Calculations on triclinic Nb2VGa3F18 (niobium vanadium gallium fluoride) (P-1) with DFT-PBEsol (remark: doubtful: the cell and its end members may not have kept one structure) yield a mixing energy relative to NbGaF6 and VGaF6 in the R-3 structure of 82.48 meV/atom.
Calculations on triclinic NbV2Ga3F18 (niobium vanadium gallium fluoride) (P-1) with DFT-PBEsol (remark: doubtful: the cell and its end members may not have kept one structure) yield a mixing energy relative to NbGaF6 and VGaF6 in the R-3 structure of 167.1 meV/atom.